Relaxed structures from a DFT study of a recoiling W atom in WS2; 2H polytype, bonded to 6 S, 150-atom cell at 0 K, at r2SCAN+rVV10's lattice, 65° from pointing at a bonded neighbour, on a line that passes 1.4 Å from the W atom 2.8 Å ahead

They can include metastable forms, forms that only their symmetry keeps from distorting, and reference structures, such as a clean host or a free molecule. Many lattices were held, and may come from another functional. Learned potentials proposed many of the starting structures, and made any amorphous part.

A supercell after a recoil (100 S and 50 W atoms), relaxed in r2SCAN:
150
Lattice="6.3462 5.4959 -12.4532 1.5865 8.2439 12.4532 15.8654 0 0" pbc="T T T"
W 9.008 6.3 -11.158
S 11.445 6.505 -10.924
W 17.634 4.691 -9.354
W 16.083 7.453 -9.35
W 19.238 7.453 -9.388
W 8.199 4.716 -9.288
W 11.352 4.677 -9.338
W 14.484 4.7 -9.347
W 20.735 4.695 -9.328
W 12.948 7.469 -9.307
W 9.87 7.363 -9.07
S 20.843 6.518 -7.895
S 6.487 3.834 -7.776
S 9.757 3.755 -7.776
S 12.918 3.755 -7.783
S 16.059 3.781 -7.786
S 19.185 3.762 -7.778
S 14.538 6.534 -7.772
S 17.677 6.536 -7.803
S 11.501 6.443 -7.683
S 8.326 6.447 -7.613
S 4.918 4.661 -4.652
S 8.095 4.666 -4.662
S 11.273 4.674 -4.671
S 14.454 4.674 -4.673
S 17.635 4.664 -4.658
S 6.511 7.411 -4.669
S 9.689 7.421 -4.667
S 12.866 7.424 -4.669
S 16.044 7.416 -4.67
S 19.215 7.409 -4.669
S 8.095 10.165 -4.674
S 11.271 10.17 -4.666
S 14.448 10.169 -4.669
S 17.622 10.165 -4.676
S 20.796 10.161 -4.681
W 3.337 3.748 -3.077
W 6.511 3.753 -3.094
W 9.688 3.756 -3.109
W 12.863 3.757 -3.117
W 16.035 3.757 -3.107
W 4.929 6.499 -3.1
W 8.101 6.502 -3.108
W 11.276 6.506 -3.11
W 14.452 6.505 -3.111
W 17.626 6.501 -3.104
W 6.512 9.247 -3.114
W 19.21 9.248 -3.116
W 9.683 9.253 -3.109
W 12.861 9.253 -3.11
W 16.038 9.25 -3.113
S 9.694 1.924 -1.551
S 12.858 1.925 -1.559
S 16.02 1.923 -1.554
S 11.278 4.673 -1.553
S 14.445 4.674 -1.552
S 12.863 7.421 -1.552
S 8.093 10.165 -1.551
S 14.451 10.163 -1.552
S 17.624 10.167 -1.556
S 20.791 10.166 -1.556
S 3.308 1.882 -1.509
S 6.521 1.922 -1.535
S 4.929 4.671 -1.528
S 8.106 4.673 -1.543
S 17.612 4.675 -1.535
S 6.516 7.421 -1.547
S 9.688 7.421 -1.55
S 16.035 7.421 -1.55
S 19.209 7.424 -1.545
S 11.27 10.163 -1.548
S 14.38 0.968 1.439
S 11.341 12.108 1.447
S 11.296 1.026 1.528
S 9.704 3.795 1.546
S 12.874 3.797 1.517
S 16.033 3.94 1.474
S 11.279 6.545 1.536
S 14.451 6.583 1.521
S 17.641 6.576 1.54
S 9.682 9.297 1.546
S 12.866 9.301 1.526
S 16.052 9.297 1.528
S 19.221 9.273 1.547
S 14.503 12.02 1.533
S 17.64 12.024 1.538
S 20.785 11.993 1.538
S 8.158 1.047 1.556
S 6.527 3.793 1.572
S 4.928 6.484 1.567
S 8.11 6.532 1.556
S 6.531 9.272 1.561
S 8.124 12.047 1.605
S 3.229 3.603 1.659
S 0.694 1.402 2.112
W 4.916 4.655 3.138
W 8.122 4.704 3.119
W 11.302 4.707 3.092
W 14.454 4.734 3.057
W 17.551 4.775 3.125
W 6.521 7.435 3.116
W 9.702 7.461 3.104
W 12.868 7.473 3.085
W 16.042 7.481 3.093
W 19.22 7.454 3.112
W 8.111 10.203 3.127
W 11.285 10.224 3.081
W 14.466 10.2 3.09
W 17.632 10.199 3.103
W 20.797 10.181 3.111
S 16.051 3.751 4.539
S 12.907 3.779 4.627
S 14.451 6.551 4.644
S 12.859 9.293 4.644
S 3.272 3.832 4.726
S 6.543 3.8 4.699
S 9.73 3.793 4.665
S 4.933 6.513 4.674
S 8.122 6.541 4.671
S 11.295 6.542 4.653
S 17.616 6.594 4.677
S 6.522 9.272 4.677
S 9.717 9.3 4.663
S 16.04 9.293 4.662
S 19.212 9.28 4.673
S 3.339 7.415 7.784
S 6.514 7.425 7.795
S 9.686 7.423 7.783
S 12.86 7.419 7.774
S 16.033 7.416 7.774
S 4.929 10.166 7.81
S 8.092 10.166 7.799
S 11.268 10.168 7.783
S 14.445 10.168 7.775
S 17.617 10.171 7.778
W 1.748 6.5 9.342
W 4.926 6.504 9.35
W 8.105 6.502 9.347
W 11.276 6.503 9.337
W 14.446 6.5 9.333
W 3.327 9.245 9.34
W 16.03 9.249 9.336
W 9.688 9.251 9.349
W 12.86 9.251 9.336
W 6.512 9.244 9.368
S 3.331 7.422 10.907
S 6.519 7.407 10.912
S 9.694 7.417 10.904
S 12.862 7.419 10.895
S 16.025 7.417 10.896

A supercell after a recoil (100 S and 50 W atoms), relaxed in r2SCAN:
150
Lattice="6.3462 5.4959 -12.4532 1.5865 8.2439 12.4532 15.8654 0 0" pbc="T T T"
S 11.597 6.471 -10.942
W 9.998 7.427 -9.517
W 11.468 4.705 -9.326
W 14.634 4.738 -9.303
W 20.959 4.745 -9.312
W 8.286 4.788 -9.337
W 17.793 4.752 -9.303
W 13.093 7.463 -9.325
W 16.217 7.496 -9.298
W 19.358 7.489 -9.293
W 22.449 7.52 -9.318
S 9.848 3.842 -7.768
S 6.712 3.857 -7.767
S 8.331 6.718 -7.844
S 13.045 3.813 -7.746
S 16.214 3.84 -7.734
S 19.386 3.835 -7.747
S 11.529 6.525 -7.729
S 14.652 6.561 -7.739
S 17.786 6.574 -7.73
S 20.93 6.553 -7.734
S 5.094 4.773 -4.658
S 8.272 4.773 -4.671
S 11.45 4.769 -4.663
S 14.624 4.768 -4.65
S 6.672 7.527 -4.66
S 13.041 7.517 -4.66
S 9.866 7.555 -4.68
S 11.426 10.259 -4.666
S 14.619 10.266 -4.657
S 17.792 4.77 -4.648
S 16.208 7.517 -4.649
S 19.372 7.522 -4.648
S 8.256 10.277 -4.645
S 17.788 10.266 -4.645
S 20.954 10.27 -4.643
W 3.515 3.855 -3.091
W 6.686 3.859 -3.106
W 9.858 3.861 -3.106
W 13.033 3.859 -3.093
W 16.207 3.855 -3.086
W 5.096 6.604 -3.095
W 8.268 6.611 -3.117
W 11.446 6.608 -3.11
W 14.622 6.601 -3.091
W 17.792 6.6 -3.086
W 13.026 9.349 -3.103
W 16.201 9.347 -3.089
W 19.372 9.35 -3.083
W 6.678 9.352 -3.089
W 9.847 9.362 -3.089
S 8.273 4.783 -1.552
S 9.854 7.519 -1.551
S 3.517 2.02 -1.535
S 6.685 2.028 -1.544
S 9.854 2.033 -1.539
S 13.028 2.031 -1.527
S 16.205 2.027 -1.523
S 5.106 4.771 -1.538
S 11.442 4.78 -1.543
S 14.619 4.771 -1.526
S 17.795 4.769 -1.524
S 6.688 7.513 -1.538
S 13.025 7.519 -1.54
S 16.204 7.515 -1.525
S 19.376 7.515 -1.525
S 8.264 10.269 -1.525
S 11.442 10.27 -1.541
S 14.608 10.265 -1.538
S 17.782 10.265 -1.526
S 20.959 10.264 -1.523
S 3.705 3.708 1.421
S 1.855 1.139 1.545
S 8.326 1.061 1.578
S 11.444 1.086 1.588
S 14.564 1.072 1.578
S 6.789 3.791 1.55
S 9.876 3.839 1.595
S 13.037 3.839 1.61
S 5.029 6.605 1.561
S 8.272 6.568 1.576
S 11.454 6.578 1.594
S 14.647 6.564 1.631
S 6.687 9.336 1.572
S 9.862 9.329 1.577
S 13.043 9.315 1.591
S 16.218 9.305 1.609
S 19.373 9.38 1.578
S 14.647 12.032 1.582
S 8.28 12.092 1.575
S 11.451 12.075 1.564
S 17.8 12.077 1.586
S 20.962 12.086 1.58
S 16.26 3.848 1.742
S 17.818 6.542 1.729
W 5.167 4.667 3.028
W 6.673 7.492 3.117
W 9.854 7.496 3.139
W 19.336 7.572 3.132
W 11.447 10.248 3.135
W 8.277 10.254 3.132
W 20.972 10.263 3.141
W 8.285 4.744 3.153
W 11.441 4.748 3.162
W 14.6 4.75 3.204
W 13.038 7.492 3.162
W 16.204 7.498 3.202
W 14.629 10.232 3.158
W 17.797 10.262 3.158
S 2.531 4.525 4.195
S 5.068 6.536 4.627
S 9.86 3.835 4.719
S 12.996 3.822 4.733
S 8.254 6.593 4.693
S 11.432 6.59 4.712
S 14.602 6.589 4.745
S 6.691 9.322 4.686
S 9.857 9.334 4.691
S 13.022 9.334 4.709
S 16.212 9.35 4.732
S 19.395 9.374 4.717
S 6.701 3.773 4.757
S 16.065 3.767 4.806
S 17.796 6.714 4.825
W 4.18 3.324 4.962
S 3.502 7.525 7.801
S 6.682 7.52 7.79
S 9.858 7.517 7.799
S 13.029 7.518 7.809
S 16.196 7.523 7.812
S 5.095 10.269 7.799
S 8.271 10.267 7.792
S 11.447 10.265 7.796
S 14.619 10.266 7.806
S 17.787 10.269 7.807
W 5.092 6.606 9.349
W 1.92 6.607 9.367
W 8.267 6.602 9.354
W 11.44 6.602 9.366
W 14.613 6.603 9.373
W 3.51 9.353 9.363
W 6.684 9.351 9.352
W 9.858 9.352 9.355
W 13.03 9.353 9.365
W 16.203 9.354 9.37
S 3.515 7.52 10.922
S 6.679 7.517 10.91
S 9.85 7.521 10.918
S 13.024 7.522 10.928
S 16.202 7.522 10.931
